Relaxed structures from a DFT study of La on Hf's site next to S on O's site in HfO2 (P21/c); on the O site with 3 Hf at a mean 2.08 Å

They can include metastable forms, forms that only their symmetry keeps from distorting, and reference structures, such as a clean host or a free molecule. Many lattices were held, and may come from another functional. Learned potentials proposed many of the starting structures, and made any amorphous part.

A supercell with the defect (47 Hf, 1 La, 95 O and 1 S atoms, net moment 1 μB), relaxed in HSE06:
144
Lattice="-4.2489 10.3633 -5.2169 4.2489 10.3633 5.2169 11.0918 -5.1816 -5.2374" pbc="T T T"
La 7.791 5.302 -8.972
O 6.098 6.656 -7.839
O 6.531 3.709 -7.66
O 6.625 9.131 -7.741
O 8.446 0.8 -7.03
O 3.336 6.024 -7.011
O 8.46 11.221 -7.018
Hf 5.018 10.207 -6.769
Hf 5.074 4.97 -6.725
Hf 7.321 2.324 -6.309
Hf 2.201 7.56 -6.32
Hf 7.097 7.772 -6.267
O 9.193 3.247 -6.121
S 8.249 5.617 -6.088
O 8.997 8.581 -6.1
O 9.003 -1.714 -6.046
O 3.887 3.458 -6.034
O 3.921 8.632 -6.043
O -1.231 8.661 -5.978
O 10.786 -3.862 -5.449
O 5.735 1.234 -5.347
O 10.894 1.224 -5.33
O 0.639 6.423 -5.347
O 10.928 6.41 -5.329
O 5.638 6.471 -5.274
O 0.628 11.623 -5.327
O 5.707 11.633 -5.34
O 10.844 11.569 -5.348
O 6.163 3.885 -5.087
O 1.116 9.107 -5.126
O 6.158 9.16 -5.097
O 8.028 1.73 -4.401
O 2.887 6.944 -4.386
O 2.926 12.107 -4.415
O 7.997 12.1 -4.418
O -2.163 12.29 -4.402
O 7.942 7.082 -4.315
Hf 9.751 -2.364 -4.163
Hf 9.766 2.779 -4.161
Hf 9.78 8.002 -4.155
Hf 9.714 13.131 -4.156
Hf 4.634 2.798 -4.141
Hf -0.408 7.939 -4.138
Hf 4.611 7.973 -4.103
Hf -0.427 13.196 -4.148
Hf 4.654 13.178 -4.149
Hf 6.838 0.209 -3.713
Hf 11.997 0.221 -3.709
Hf 1.769 5.373 -3.701
Hf 6.866 5.369 -3.733
Hf 12.007 5.407 -3.688
Hf 1.785 10.58 -3.714
Hf 6.854 10.597 -3.676
Hf 11.989 10.565 -3.721
Hf 6.879 15.76 -3.709
O 8.598 4.304 -3.451
O 8.602 9.525 -3.463
O 8.568 -0.847 -3.437
O 3.502 4.332 -3.441
O 3.518 9.551 -3.44
O 3.49 14.687 -3.427
O 8.617 14.718 -3.441
O -1.332 9.491 -3.295
O 10.397 6.52 -2.755
O 10.414 11.639 -2.754
O 5.282 1.337 -2.726
O 10.402 1.355 -2.736
O 0.203 6.483 -2.714
O 5.3 6.519 -2.706
O 0.211 11.676 -2.694
O 5.304 11.709 -2.721
O 5.308 16.886 -2.74
O 5.788 -1.335 -2.512
O 0.683 3.846 -2.502
O 5.804 3.852 -2.512
O 10.893 3.857 -2.526
O 0.91 8.944 -2.481
O 5.792 9.026 -2.499
O 10.893 9.005 -2.536
O 0.687 14.206 -2.498
O 5.794 14.209 -2.515
O 2.483 0.847 -1.766
O 7.567 0.872 -1.814
O 2.523 6.002 -1.807
O 7.603 6.026 -1.825
O 12.706 6.048 -1.824
O 2.496 11.209 -1.788
O 7.611 11.223 -1.81
O 2.517 16.406 -1.798
Hf 9.326 4.967 -1.551
Hf 9.335 10.143 -1.556
Hf 4.212 -0.219 -1.52
Hf -0.893 4.958 -1.525
Hf 4.263 4.97 -1.534
Hf -0.567 10.015 -1.469
Hf 4.229 10.147 -1.521
Hf -0.91 15.316 -1.537
Hf 4.236 15.327 -1.542
Hf 1.344 2.408 -1.083
Hf 6.427 2.396 -1.09
Hf 11.525 2.387 -1.11
Hf 1.406 7.482 -1.064
Hf 6.45 7.55 -1.097
Hf 11.545 7.559 -1.1
Hf 1.358 12.748 -1.08
Hf 6.435 12.74 -1.088
Hf 1.313 17.905 -1.086
O 3.109 3.456 -0.857
O 8.165 3.449 -0.829
O 13.192 3.478 -0.83
O 3.112 8.598 -0.812
O 8.169 8.626 -0.834
O 3.072 13.815 -0.819
O 4.888 6.437 -0.1
O 9.984 6.435 -0.136
O 4.871 11.614 -0.123
O 0.121 19.334 -0.015
O 0.236 3.933 0.111
O 5.393 3.943 0.099
O 10.456 3.934 0.095
O 0.338 9.061 0.142
O 5.386 9.112 0.107
O 10.462 9.103 0.086
O 0.227 14.266 0.098
O 5.367 14.282 0.103
O 2.104 6.906 0.83
O 7.189 6.906 0.797
O 12.278 6.922 0.794
O 2.088 12.102 0.82
O 7.168 12.081 0.801
O 2.051 17.3 0.836
Hf 3.825 7.988 1.087
Hf 8.901 7.985 1.066
Hf 3.804 13.161 1.084
Hf 6.021 5.403 1.531
Hf 6.008 10.571 1.527
O 2.658 4.378 1.775
O 2.636 9.505 1.793
O 7.735 9.491 1.811
O 2.631 14.682 1.788
O 4.453 6.514 2.51
O 4.458 11.693 2.47
O 4.941 9.022 2.698
Hf 3.34 10.14 3.675
